formula & space group & method & result \\
\hline
tetragonal Y$_{2}$RhAu$_{3}$Ga$_{4}$ & P-4m2 & r²SCAN & CIELAB lightness L* 77; CIE 1976 a* coordinate 1; b* (CIELAB color) 4; colour coordinate C* (CIELAB) 4 \\
tetragonal V$_{2}$Mo & I4/mmm & r²SCAN & σ$_{abs}$/V for a small spherical nanoparticle in water at λ = 400–700 nm 10 μm²/μm³; σ$_{abs}$/V for a small spherical nanoparticle in water at λ = 700–1350 nm 4.0 μm²/μm³ \\
trigonal La$_{2}$Rh$_{12}$Sb$_{7}$ & P-3 & r²SCAN & average volume per atom 18.7 A^3/atom \\
hexagonal MgIr$_{3}$B$_{2}$ & P6/mmm & r²SCAN & σ$_{abs}$/V for a small spherical nanoparticle in water at λ = 400–700 nm 12 μm²/μm³; σ$_{abs}$/V for a small spherical nanoparticle in water at λ = 700–1350 nm 8.5 μm²/μm³ \\
orthorhombic CuAg$_{6}$Zn$_{5}$ & Immm & r²SCAN & zz component of the Cu electric-field-gradient tensor in its principal axis system -0.63 ×10²¹ V/m²; η of the EFG at Cu 0.04; unsigned quadrupole coupling constant (QCC) of Cu 3.33 MHz; highest NQR transition frequency for Cu 1.66 MHz \\
orthorhombic Ba$_{2}$MnSe$_{3}$ & Pnma & r2SCAN+rVV10 shifted to the HSE06 gap & theoretical absorption onset relative to the band gap 0.49 eV; photon energy at which the direct absorption coefficient reaches 10 μm⁻¹ 3.47 eV; optical absorption coefficient for vertical transitions at a wavelength of 589 nm 0.00 per μm; limiting efficiency of a 0.5-micrometre-thick solar cell based on the direct absorption spectrum 4.2 % \\
NiAu3Zn6 & P21/m & r²SCAN & theoretical energy gap including spin-orbit interaction 0.00 eV \\
monoclinic rhodium(III) bromide & C2/m & r2SCAN+rVV10 & mean atoms-in-molecules (AIM) basin volume for Rh 14.4 Å3; mean atoms-in-molecules (AIM) basin volume for Br 29.7 Å3 \\
YMn2O6 & No. 162 & r2SCAN+U & first-neighbor distance r(Mn–O) 1.88 angstrom; first-neighbor distance r(Y–O) 2.28 angstrom \\
BaAl2Si2O8 & P-3m1 & r2SCAN shifted to the HSE06 gap & photon energy at which the direct absorption coefficient reaches 1 μm⁻¹ 6.92 eV; theoretical absorption onset relative to the band gap 0.92 eV; photon energy at which the direct absorption coefficient reaches 10 μm⁻¹ 8.11 eV; optical absorption coefficient for vertical transitions at a wavelength of 589 nm 0.00 per μm; limiting efficiency of a 0.5-micrometre-thick solar cell based on the direct absorption spectrum 0.0 % \\
Tutton's salt Rb$_{2}$Ni(SO$_{4}$)$_{2}$·6H$_{2}$O & - & r2SCAN+U & electron effective mass along b 33 m₀ \\
CrSnS3 & R-3 & r2SCAN+rVV10 & Cr 3d orbital occupancy per atom 4.7; VBM-referenced center of mass of the occupied Cr 3d partial DOS -2.55 eV; Sn 5s orbital occupancy per atom 1.5; VBM-referenced center of mass of the occupied Sn 5s partial DOS -6.90 eV; Sn 5p orbital occupancy per atom 1.8; S 3p orbital occupancy per atom 4.6 \\
tetragonal Ba$_{4}$Zr$_{3}$O$_{10}$ & I4/mmm & r²SCAN & Pugh's ductility index (B/G) 1.79; longitudinal sound velocity 6.28 km s⁻¹; v$_{t}$ 3.55 km s⁻¹; average speed of sound 3.95 km s⁻¹; Debye temperature T$_{D}$ 469 K; minimum lattice thermal conductivity κ$_{min}$ 1.2 W/(m K) \\
orthorhombic Cs$_{2}$RbYCl$_{6}$ & Pmmn & r2SCAN+rVV10 & mean atoms-in-molecules (AIM) charge on Cs 0.89 e; mean atoms-in-molecules (AIM) charge on Rb 0.86 e; mean atoms-in-molecules (AIM) charge on Y 2.17 e; mean atoms-in-molecules (AIM) charge on Cl -0.80 e \\
monoclinic LiPdPaTe$_{3}$ & P2$_{1}$/m & r2SCAN+rVV10 & conduction-band density-of-states effective mass 11 m₀; effective density of states in the conduction band at room temperature 9.4e+20 cm^-3; energy separation to the next conduction band 0.00 eV; hole effective mass 0.54 m₀; hole density-of-states effective mass 1.0 m₀; 300 K effective density of valence-band states N$_{V}$ 2.6e+19 cm^-3 \\
triclinic Cu$_{4}$Au$_{3}$Zn$_{2}$ & P-1 & r²SCAN & interband contribution to ε$_{2}$ at 3 eV 8.2; interband contribution to ε$_{2}$ at 5 eV 4.5 \\